{"formula": "orthorhombic Sr3Ag2Au", "sg": "Cmmm, orthorhombic", "xc": "r2SCAN", "ρλ figure of merit along the worst transport axis [×10⁻¹⁶ Ω m²]": 12.7}
{"formula": "InP3", "sg": "R-3m", "xc": "r2SCAN", "ρλ figure of merit along the worst transport axis [×10⁻¹⁶ Ω m²]": 93.4}